DFT results

Crystal	Space group	System	Method	Remark	Work function Φ [eV]
YNi2Cu4	I4/mmm	(101) surface, 7.6 Å film	HSE12s+SOC	-	4.37
hexagonal In3CuAg3	No. 194	(0001) surface plane, 11.2 Å thick layer	HSEsol	-	4.34
Ag2Te3	Immm	(001) surface, 9.9 Å film	MS-B86bl	doubtful	4.83
AgF2 (silver difluoride)	-	thin (010)-oriented layer, slab thickness of about 11 Å	optB88-vdW	-	7.60
tetragonal Pt4RhV5	No. 123	(110) surface plane, 5.7 Å thick layer	optB88-vdW	-	4.93
tetragonal CoIr8	No. 139	(100) surface plane, 12.1 Å thick layer	PBEsol	-	5.01
monoclinic Pt4Fe3Ti2	No. 12	(001) surface plane, 7.7 Å thick layer	r2SCAN	doubtful	4.22
InHf4C2Sb	-	thin (11-20)-oriented layer, film thickness ~8 Å, plane indexed on the ordered lattice	LDA	-	3.60
YScMn2CSi2	Cm	(010) surface, 7.4 Å film	HSE06	doubtful	3.81
Sc3Rh4Zn	R-3m	(10-10) surface, 5.1 Å film	r2SCAN	-	3.66
rock salt chromium mononitride	No. 225	(001) surface plane, 6.1 Å thick layer	HSE03	not the ground state; doubtful: this k-mesh is coarse for a metal	3.70
Zr2RhAu6	C2/m	(010) surface, 5.8 Å film	HSE06	-	4.55
YbNi	-	thin (010)-oriented layer, approximately 10 Å thick, with Ag on the outermost Ni sites	HISS	doubtful: this k-mesh is coarse for a metal	3.25
TiNbSi4	F222	(110) surface, 6.2 Å film	PBEsol	-	4.23
tetragonal In5Ni2Zr	No. 139	(100) surface plane, 4.3 Å thick layer	LDA	-	4.17
trigonal NiPt2Ti3Si3	No. 156	(11-20) surface plane, 4.1 Å thick layer	PBEsol	-	4.14
orthorhombic Ga6VTi5	No. 71	(001) surface plane, 17.5 Å thick layer	BEEF-vdW	-	4.17
PtGe2	-	(110) film, about 11 Å thick, with Ir for the outermost Pt	rMS-RPBEl	-	4.59
BaAu2InSn	-	(100) film, about 9 Å thick	PBEsol	-	3.84
AlCu2	-	thin (001)-oriented layer, approximately 11 Å thick, with Ag on the outermost Al sites	HISS	-	4.07
tetragonal FeBaSi3	No. 107	(100) surface plane, 6.4 Å thick layer	HSE06	doubtful	3.37
trigonal AlWN2	No. 156	(11-20) surface plane, 7.5 Å thick layer	r2SCAN+D3(BJ)	-	3.68
U2TlSe6	Immm	(100) surface, 3.9 Å film	PBEsol+SOC	-	4.27
tetragonal Ni5Ir4	No. 139	(110) surface plane, 22.0 Å thick layer	r2SCAN+rVV10	-	5.33
tetragonal Ir2Mo	No. 141	(001) surface plane, 11.5 Å thick layer	HLE17	doubtful: the run may have ended in a false, metastable or unconverged electronic or spin state	5.41
monoclinic MgSr8Ba2	No. 12	(110) surface plane, 6.1 Å thick layer	r2SCAN	-	2.41
hexagonal SnFrAs	No. 186	(10-10) surface plane, 11.0 Å thick layer	BEEF-vdW	doubtful	2.96
tetragonal Sn2Pd4Ca	No. 140	(101) surface plane, 8.7 Å thick layer	r2SCAN	-	4.09
Cu4ScP2	-	thin (11-20)-oriented layer, film thickness ~8 Å, plane indexed on the ordered lattice	HSE12	doubtful: this k-mesh is coarse for a metal	4.08
tetragonal Zn2BaSi2	No. 139	(100) surface plane, 8.9 Å thick layer	r2SCAN+SOC	-	3.12
Ge2SbTe4	C2/m	(110) surface, 3.9 Å film	r2SCAN	-	4.77
Pt2Sc3	-	thin (10-10)-oriented layer, slab thickness of about 12 Å	HSE06	-	3.85